DFT results

Br6 Li1 U1 (space group C2) by HSE06 -> theoretical least direct gap 2.72 eV
CuRhF5 (space group C2/c) by HSE06 -> theoretical least direct gap 3.35 eV
RbAg3GeS4 (space group P21/m) by r²SCAN+rVV10 -> theoretical least direct gap 1.63 eV
Ag2 Cs3 Na1 P2 (space group Pm) by r²SCAN+rVV10 -> theoretical least direct gap 1.19 eV
Co1 Nb1 Ru1 Sn1 (space group F-43m) by HSE06 -> theoretical least direct gap 1.59 eV
Ni2 Sb2 Sc1 Y1 (space group Pm) by r2SCAN -> theoretical least direct gap 0.36 eV, theoretical band gap with spin-orbit coupling 0.32 eV
F6 Mn1 Sn1 (space group Fm-3m) by HSE06 -> theoretical least direct gap 3.94 eV, theoretical band gap with spin-orbit coupling 3.94 eV
Be2CoCl6 (space group C2/c) by HSE06 -> theoretical least direct gap 4.66 eV
Br6 Li1 Re1 Tl1 (space group P-31c) by HSE06 -> theoretical least direct gap 2.50 eV
Eu2 Ir1 Mg1 O6 (space group P2_1/c) by HSE06 -> theoretical least direct gap 0.87 eV
Cs1 O2 P1 S1 (space group P2_1/c) by HSE06 -> theoretical least direct gap 5.58 eV, theoretical band gap with spin-orbit coupling 5.58 eV
Br6 Cs2 K1 Y1 (space group P2_1/c) by r²SCAN+rVV10 -> theoretical least direct gap 4.99 eV
Ce3O4Br (space group Cmcm) by HSE06 -> theoretical least direct gap 2.85 eV
Ag2 Cl4 F2 Os1 (space group C2/m) by HSE06 -> theoretical least direct gap 2.58 eV
B2 O5 Sr2 (space group Immm) by HSE06 -> theoretical least direct gap 4.76 eV, theoretical band gap with spin-orbit coupling 4.76 eV
Ag1 Bi1 Co1 F6 (space group P-31c) by r²SCAN+U -> theoretical least direct gap 3.12 eV, theoretical band gap with spin-orbit coupling 2.59 eV
Fr2 I6 W1 (space group Fm-3m) by HSE06 -> theoretical least direct gap 1.13 eV
Ba2 N6 Re2 Sr1 (space group C2/m) by HSE06 -> theoretical least direct gap 3.08 eV, theoretical band gap with spin-orbit coupling 2.80 eV, theoretical least direct gap with spin-orbit coupling 3.04 eV
NaDyCu2F8 (space group I422) by HSE06 (remark: 4f levels left out) -> theoretical least direct gap 5.67 eV
K7(P6O18)(NO3)·H2O (space group P1) by HSE06 -> theoretical least direct gap 5.84 eV, theoretical band gap with spin-orbit coupling 5.82 eV
O4 Rb4 Ti1 (space group P-1) by HSE06 -> theoretical least direct gap 4.41 eV, theoretical band gap with spin-orbit coupling 4.31 eV
Ag3 S2 Tl1 (space group Pbcn) by HSE06 -> theoretical least direct gap 1.47 eV, theoretical band gap with spin-orbit coupling 1.31 eV, theoretical least direct gap with spin-orbit coupling 1.37 eV
C1 Cl1 La2 N3 (space group Cmmm) by HSE06 -> theoretical least direct gap 3.42 eV, theoretical band gap with spin-orbit coupling 2.74 eV
Ba1 La2 Se4 (space group Pnma) by r²SCAN+rVV10 -> theoretical least direct gap 1.82 eV
As1 Ga1 S4 (space group P2_1/c) by HSE06 -> theoretical least direct gap 2.82 eV, theoretical band gap with spin-orbit coupling 2.79 eV
Fr2 S1 Se2 V1 (space group C2/m) by HSE06 -> theoretical least direct gap 2.17 eV, theoretical band gap with spin-orbit coupling 2.08 eV, theoretical least direct gap with spin-orbit coupling 2.16 eV
Li7 O6 Pt1 (space group R3) by HSE06 -> theoretical least direct gap 0.63 eV
As1 Au1 O4 (space group I-4) by HSE06 -> theoretical least direct gap 3.92 eV, theoretical band gap with spin-orbit coupling 3.69 eV, theoretical least direct gap with spin-orbit coupling 3.85 eV
F6 Mn1 Np1 (space group Fm-3m) by HSE06 -> theoretical least direct gap 3.64 eV
Ba1 Br8 Cu2 Mn1 (space group C2/m) by HSE06 -> theoretical least direct gap 1.09 eV
CsK2Mn(PO4)2 (space group C2/m) by HSE06 -> theoretical least direct gap 3.49 eV
Co1 F6 Rb2 Zn1 (space group Fm-3m) by HSE06 -> theoretical least direct gap 5.19 eV